First-principles data

Calculations on a Zn atom (bonded to 5 O; 2.36 Å from the defect) at interstitial H (charge -1; as a hydroxyl; nearest metals Zn at 2.4 Å, Zn at 2.5 Å, Zn at 2.8 Å, In at 2.9 Å and Ga at 2.9 Å) in amorphous In-Ga-Zn oxide (In:Ga:Zn = 1:3:2) with r2SCAN meta-GGA (remark: not checked against measurements; a learned potential made the glass; metals trap two of the electrons, and in HSE06 such forms are almost never as stable as charge +1; without the cell's charged background, about 0.2 eV higher per unit of positive charge; with the core hole its sign may differ) yield an initial-state Zn 1s binding energy relative to the average for zinc in the defect-free film of 0.01 eV and an initial-state zinc 1s core-electron binding energy minus that of the same atom without the defect of 0.20 eV.
With rev-vdW-DF2, we obtain for I loss from MoOI<sub>4</sub>* to give MoOI<sub>3</sub>* and I* on the Si-terminated (10-11) facet of hexagonal-phase MoSi<sub>2</sub> (remark: this method puts whole depositions too far uphill; the surface itself rearranges) a ΔE<sub>r</sub> (each adsorbed species calculated separately) of -1.06 eV.
Calculations on a pair of carbon interstitials in copper [No. 225] (108-site supercell, C–C distance 2.83 Å, 2 shared host neighbors, each C coordinated by 6 Cu) with r2SCAN meta-GGA (remark: not checked against measurements) yield a binding energy of the complex (positive if association is favoured) of -0.336 eV.
Calculations on Na on the C site (NaC) in silicon carbodiimide nitride [No. 41] with DD-RSH-CAM (remark: this charge state isn't settled) yield a r<sub>min</sub>(Na–N), charge state q = -1 of 2.26 Å, a magnitude of the Na displacement from its lattice site for defect charge -1 of 2.14 Å, a r<sub>min</sub>(Na–N), charge state q = -3 of 2.28 Å and a magnitude of the Na displacement from its lattice site for defect charge -3 of 2.19 Å.
With ωB97M-V//ωB97X-D3(BJ), we obtain for the gas-phase ion-pair formation e⁻ + InMe3(PMe3) → InMe3⁻ + PMe3⁺ + e⁻ (remark: not checked against measurements) a 0 K thermochemical threshold energy of 8.28 eV.
With r2SCAN+rVV10, we obtain for the rearranged hydroxylated hexagonal La<sub>2</sub>O<sub>3</sub>(0001) surface with OH groups, after substitution of Br for 2.5 OH per nm² (A = 1.20 nm² per surface cell) (remark: a rebuilt layer, which a real surface needn't reach; from a provisional projection) an average Br–La ICOHP of added Br bonded to 3 La of -1.81 eV and a mean ICOBI per Br–La bond, added Br with 3 La neighbors of 0.31.
Calculations on the etch step (*O)SiF3 + CHF3(g) → *OCHF2 + SiF4(g) (CHF3 breaking the last Si-O back bond; once the site has reacted with 1 HF) on amorphous SiO<sub>2</sub> with 4.1 × 10¹⁴ F atoms/cm² (initial d(Si-F) = 1.56, 1.57, 1.57 Å and d(Si-O) = 1.61 Å at the reacting Si, 1.61 Å bond broken, cell area 1.45 nm²) with transition-state theory on rev-vdW-DF2//r2SCAN+rVV10 (remark: r2SCAN+rVV10 missed its lab check on barriers; one patch of a glass that a learned potential made; one site of one small amorphous model; the surface is metastable, as it has a lower form) yield a log₁₀[r(1 Torr, 25 °C)/s⁻¹] for reaction from the gas phase (r per free site) of -37.4, a log₁₀[r(1 Torr, 250 °C)/s⁻¹] for reaction from the gas phase (r per free site) of -21.0, a log₁₀[r(1 Torr, 600 °C)/s⁻¹] for reaction from the gas phase (r per free site) of -12.1 and a base-10 logarithm of the first-order rate constant in s⁻¹ for reaction of the adsorbed reactant at 25 °C of -27.8.
Calculations on the reaction Si-C + NH3 → Si-NH2 + H-C of one molecule with one Si-C bond in hydrogenated amorphous silicon carbonitride (SiCN:H) with 21% H (modelled as Si46N32C26H28) (at one 1.96 Å bond picked for a low transition state, with the attacked Si bonded to 1 H and 3 C, and the leaving C to 4 Si at angles of 87°, 99° and 117° to the bond) with r2SCAN+rVV10 (remark: barely checked against measurements; the glass is a bond-switching model; other bonds change too; this glass's gap and easiest reactions may be those of defects; probably about 0.2 eV too low, to judge by coupled cluster on molecules; the highest of 2 saddles) yield an energy of the activated complex relative to the free gas and the bare glass of 0.27 eV and an energy barrier relative to the most stable pre-reaction complex at the bond of 0.60 eV.
With transition-state theory on r2SCAN-D4//PBE0-D3(BJ), we obtain for the gas-phase reaction Ta(vinyl)F4 → TaHF4 + C2H2 (remark: not checked against measurements; the saddle lies below the separated products) a common logarithm of the unimolecular rate coefficient in the high-pressure limit (s⁻¹), 200 °C of -9.6, a common logarithm of the unimolecular rate coefficient in the high-pressure limit (s⁻¹), 300 °C of -5.6 and a common logarithm of the unimolecular rate coefficient in the high-pressure limit (s⁻¹), 400 °C of -2.7.
With HSE06 on r2SCAN geometries, we obtain for an O atom (bonded to 1 In and 2 Ga; 2.75 Å from the defect) at an O vacancy (charge 0; the missing O was bonded to 2 In and 2 Ga; nearest metals Ga at 1.5 Å, In at 1.9 Å, In at 2.3 Å, Ga at 2.5 Å and Ga at 3.4 Å) in amorphous In-Ga oxide (In:Ga = 1:2) (remark: such values missed their lab check; a learned potential made the glass) a ¹⁷O C_Q of 5.86 MHz.
With r2SCAN+rVV10//rev-vdW-DF2, we obtain for dissociation of adsorbed SiH<sub>2</sub>OC(CH<sub>3</sub>)(CHC(CH<sub>3</sub>)(O)) into acac* and SiH<sub>2</sub>* on Mo(111) (acac: acetylacetonate) (remark: not checked against measurements) a ΔE<sub>r</sub> (each adsorbed species calculated separately) of -0.49 eV.
With r2SCAN+rVV10, we obtain for P42/nmc tetragonal HfO<sub>2</sub>, In on 6.25% of cation sites, compensating O vacancies on 1.56% of O sites (zero stress, one Hf<sub>30</sub>In<sub>2</sub>O<sub>63</sub> special quasirandom structure (SQS)) (remark: the tetragonal cell is distorted, and is tetragonal only on average) an average volume per cation of 33.24 Å^3.
With ωB97M-V without VV10//ωB97X-D3(BJ), we obtain for gaseous PMe2(NHMe) (name: dimethyl(methylamino)phosphine) (remark: not checked against measurements) an α<sub>iso</sub> (static, electronic) of 11.2 Å^3.
Calculations on an O atom (neighbours In at 2.18 Å (which has 5 O), In at 2.19 Å (5 O), In at 2.21 Å (5 O), In at 2.24 Å (6 O); 2.32 Å from the defect) at interstitial H (charge -1; as H on metal; nearest metals In at 1.7 Å, In at 2.0 Å, In at 3.0 Å, In at 3.1 Å and In at 3.1 Å) in amorphous In<sub>2</sub>O<sub>3</sub> with LAK ΔSCF on r2SCAN geometries (remark: not checked against measurements; a learned potential made the glass; usually not the lowest form at this charge; includes a lasting rearrangement of the glass; without the cell's charged background, about 0.2 eV higher per unit of positive charge) yield an O 1s chemical shift in binding energy, referenced to the average of all O sites in the defect-free film of -0.22 eV.
Calculations on a single Ru_Si defect in the first atomic layer of Ni/Si-terminated NiSi(111) (unit cell with b < a < c, Ru leaves the site during geometry optimization) with BEEF-vdW on rescaled rev-vdW-DF2 geometries (remark: the same calculation in rev-vdW-DF2 missed its lab check on pure metals; a whole plane shifted sideways, so it may depend on the slab's size; metastable, as a structure with a displaced host atom lies lower) yield a Ru_Si defect formation energy with chemical potentials from solid Ru and solid Si of 1.36 eV and an energy of segregation from the corresponding site 4.9 Å deep to this site (negative if favorable) of -0.80 eV.
Calculations on the C-C pair (CO–CAl) in alpha-aluminum(III) oxide (charge +3, atom: C with 3 O at 1.38 to 1.52 Å and 1 C at 1.49 Å, part of the defect) with r2SCAN meta-GGA yield a ground-state q<sub>Bader</sub>(C) of 1.49 e.
With r2SCAN + T-matrix and Boltzmann transport, we obtain for Zr on the B site (ZrB) in zincblende boron monophosphide [No. 216] (Zr relaxes away from the ideal site, net defect charge +1, phonon scattering by carriers not included) (remark: this method missed its lab check on dopants that give free carriers) a defect concentration for a 10% reduction in lattice thermal conductivity at 300 K of 9.1e+17 cm⁻³ and a defect concentration for a 50% reduction in lattice thermal conductivity at 300 K of 2e+19 cm⁻³.
Calculations on a Zn atom (bonded to 4 O; 3.98 Å from the defect) at interstitial H (charge +1; as a hydroxyl; nearest metals Zn at 2.5 Å, Zn at 2.5 Å, Zn at 2.5 Å, Ga at 3.2 Å and Ga at 3.2 Å) in amorphous InGaZnO_x (In/Ga/Zn molar ratio 1/2/1) with HSE06 on r2SCAN geometries (remark: such values missed their lab check; a learned potential made the glass) yield a QCC C_Q for Zn-67 of -20.6 MHz.
Calculations on wurtzite Al<sub>0.75</sub>Sc<sub>0.25</sub>N co-doped with Zn (4.17% of cation sites) and Si (4.17% of cation sites) (unstressed single-domain crystal, disorder represented by a single Al<sub>32</sub>Sc<sub>12</sub>Si<sub>2</sub>Zn<sub>2</sub>N<sub>48</sub> quasirandom cell) with DFT (PBEsol) (remark: not checked against measurements) yield a piezoelectric modulus e<sub>33</sub> of 2.31 C/m², a piezoelectric modulus e<sub>31</sub> of -0.73 C/m², a piezoelectric modulus e<sub>15</sub> of -0.30 C/m² and a substrate-clamped piezoelectric coefficient (e<sub>31</sub>,f) of -2.02 C/m².
Calculations on the reaction Hf(CF3COO)2* + 2 F* → Hf vacancy + HfF2(CF3COO)2(g) at a top Hf atom (originally bonded to 6 F) on (100) surface of HfF<sub>4</sub> (A = 1.52 nm² per surface cell) with RPBE//r2SCAN+rVV10 (remark: not checked against measurements) yield a desorption energy of the volatile etch product of 0.57 eV.
With LAK on r2SCAN geometries, we obtain for an O atom (bonded to 3 Ga at 1.86 to 1.97 Å) in amorphous Ga<sub>2</sub>O<sub>3</sub> (melt-quench model no. 2, without defects) (remark: such values missed their lab check; a learned potential made the glass) a ¹⁷O C_Q of 5.75 MHz.
With ωB97M-V//ωB97X-D3(BJ), we obtain for the separation of Ga(AsH<sub>3</sub>)⁺ into Ga⁺ and AsH<sub>3</sub> fragments in vacuum (remark: not checked against measurements) a ΔE<sub>diss</sub>(0 K) of 0.66 eV.
Calculations on a Zn atom (bonded to 4 O at 1.93 to 2.01 Å) in low-density amorphous InGaZnO<sub>4</sub> (5.24 g/cm³) (melt-quench model no. 8, without defects) with LAK on r2SCAN geometries (remark: such values missed their lab check; a learned potential made the glass) yield a QCC C_Q for Zn-67 of -20.8 MHz.
With harmonic transition-state theory on rev-vdW-DF2, we obtain for the reaction Ir(CH2CHCHCH2)(Cp)* → Ir(Cp)* + CH2CHCHCH2* on Ir(111) (remark: this method missed its lab check on barriers; only an estimate, as no saddle converged) a log10 k<sub>f</sub>(200 °C) in s⁻¹ of 8.4, a log10 k<sub>f</sub>(300 °C) in s⁻¹ of 9.1, a log10 k<sub>f</sub>(400 °C) in s⁻¹ of 9.6, a log₁₀(k_−1/s⁻¹), reverse step, per site with θ = 1 for each reacting adsorbate, T = 300 °C of -18.5 and a reactive sticking coefficient at 300 °C (log10) of -0.4.
Calculations on paired Pd and Al vacancies in AlPd [No. 198] with PBEsol + transition-state theory with r2SCAN vibrations (remark: the same calculation in r2SCAN missed its lab check on diffusion in compounds) yield a log10 of the defect diffusion coefficient in cm²/s at 300 °C of -9.8.
Calculations on a C atom (bonded to 3 H and N; one of 2 alike) of intact adsorbed HNMe2 on bare CoSi2(111), ending in a Si-Co-Si trilayer (coverage 0.91 per nm²) with RPBE ΔSCF on r2SCAN+rVV10 geometries (remark: not checked against measurements) yield a core-level C 1s binding-energy shift (relative to C bonded to 3 H and N in gaseous HNMe2, after adding the adsorbate-free surface's work function) of -0.30 eV.
With rev-vdW-DF2, we obtain for the conversion of adsorbed CH<sub>3</sub>N(CH<sub>2</sub>)CHCN(CH<sub>3</sub>)CH<sub>3</sub> and adsorbed oxygen into adsorbed CH<sub>3</sub>N(CH)CHCN(CH<sub>3</sub>)CH<sub>3</sub> and adsorbed OH on Co(0001) (remark: this method missed its lab check) an energy barrier measured from the isolated adsorbed reactants of 1.25 eV.
Calculations on perovskite-structured SrSnO<sub>3</sub> ((111) layer biaxially strained by +2%, P21/c space group, pseudocubic axes a, b, c sorted from shortest to longest) with PBEsol on r2SCAN+rVV10 geometries (remark: this method missed its lab check) yield a high-frequency dielectric constant along a of 4.57, a high-frequency relative permittivity ε<sub>∞</sub> in the b direction of 4.57 and an ε<sub>∞</sub> (E ∥ c) of 4.56.
Calculations on wurtzite AlN co-doped with Mg (25% of cation sites) and Ta (12.5% of cation sites) ((0001) film, 0% biaxial strain, one Al<sub>30</sub>Mg<sub>12</sub>Ta<sub>6</sub>N<sub>48</sub> SQS, lowest-barrier unconstrained switching path found, 48 f.u.) with DFT (PBEsol) (remark: not checked against measurements) yield a polarization switching barrier of 59.5 meV per formula unit.
Calculations on an In atom (bonded to 6 O; 3.55 Å from the defect) at interstitial H (charge +1; as a hydroxyl; nearest metals In at 2.7 Å, In at 2.8 Å, In at 2.8 Å, Ga at 3.0 Å and In at 3.2 Å) in amorphous InGaO_x (In/Ga = 3/1) with r2SCAN meta-GGA (remark: not checked against measurements; a learned potential made the glass; includes a lasting rearrangement of the glass; without the cell's charged background, about 0.2 eV higher per unit of positive charge; with the core hole its sign may differ) yield an initial-state In 1s binding energy relative to the average for indium in the defect-free film of -0.31 eV and an initial-state indium 1s core-electron binding energy minus that of the same atom without the defect of -0.02 eV.
Calculations on a surface Si vacancy on Si/Zr-terminated ZrSi(111) (CrB structure) (ideal surface with the energetically preferred termination) with RPBE (remark: not checked against measurements) yield an effective formation energy, measured from the perfectly stoichiometric bulk crystal at 300 °C of 2.03 eV.
With PBE0-D3(BJ)//ωB97X-D3(BJ), we obtain for the entrance-channel complex of MoOF<sub>4</sub>(g) + Si(NH<sub>2</sub>)(OSiH<sub>3</sub>)<sub>3</sub>(g) → Mo(OSi(OSiH<sub>3</sub>)<sub>3</sub>)(NH<sub>2</sub>)F<sub>4</sub>(g) (singlet; second reactant: a molecular model of an amino group on oxide; surface modeled: silicon oxynitride) (remark: not checked against measurements) an enthalpy relative to the separated reactants at 298 K of -49.4 kJ mol⁻¹.